First-principles data

Compound & Space group & System & Theory & Remark & Result \\
\hline
cubic ordered Zr0.5Ti0.5Fe2 & No. 216 & - & DFT (PBEsol) & doubtful & wavenumber of the lowest-lying optical phonon at the Brillouin zone centre (negative if imaginary) 176.9 cm⁻¹ \\
monoclinic Nb4Ta2AsP5 & No. 8 & - & HSE06 hybrid DFT & doubtful: it includes the strain energy of another functional's geometry & formation energy from the elements -1.10 eV atom⁻¹ \\
AgIn2NiBiSb & C2 & - & r2SCAN meta-GGA & - & V/N 22.0 A^3/atom \\
cubic TaFeF6 & No. 225 & +2% strain along [001], no Poisson relaxation & PBEsol+DMFT & - & maximum PM-phase persistent d-shell moment 3.941 Bohr magnetons; maximum equal-time d-shell moment 3.953 Bohr magnetons \\